Computed values

At the RPA@r2SCAN level, Ni6SiGe (#123) (P4/mmm-ordered, unlike-pair fraction 33%) shows an energy relative to the Fm-3m order of -14.87 meV/atom.
At the MACE-MPA-0 (machine-learned potential) level, RhPdIn2 (P4/mmm) (P4/mmm order with 33% unlike pairs) shows an energy relative to the Fm-3m order of -14.65 meV/atom.
At the MACE-MPA-0 (machine-learned potential) level, HfNbF6 (#123) (P4/mmm-ordered, unlike-pair fraction 33%) shows an energy relative to the Fm-3m order of 29.34 meV/atom.
According to OFR2, ScCu2Zn (#123) (P4/mmm-ordered, unlike-pair fraction 33%) (remark: doubtful: it includes the strain energy of another functional's geometry) has an energy relative to the Fm-3m order of 82.27 meV/atom.
At the LDA level, Nb2MoAl (#131) (remark: doubtful: it includes the strain energy of another functional's geometry) shows an energy relative to the Fm-3m order of -50.70 meV/atom.
At the PBEsol level, Sr2HgGe (#123) (P4/mmm-ordered, unlike-pair fraction 67%) (remark: doubtful) shows an energy relative to the Fm-3m order of 42.61 meV/atom.
At the LDA level, HgSnBi2 (P42/mmc) (remark: doubtful: it includes the strain energy of another functional's geometry) shows an energy relative to the Fm-3m order of 6.014 meV/atom.
At the HISS level, Sr6AlGaO2 (P4/mmm) (P4/mmm order with 33% unlike pairs) (remark: doubtful: it includes the strain energy of another functional's geometry) shows an energy relative to the Fm-3m order of -0.259 meV/atom.